Computed values

With PBE, we obtain for a F-for-O substitution in a sheet of stannous oxide (F doping level: 25%) a thickness excluding van der Waals radii of 2.558 angstrom, a mean dopant-site bond length (CN = 4) of 2.400 angstrom and a relative change in area per atom of -0.913 %.
Calculations on Cd substituting for Ga (site 1 of 4) in a sheet of In2Ga4SeS5 (1 in 12) with PBE (remark: doubtful) yield an ionization potential (IP) of 6.0 eV.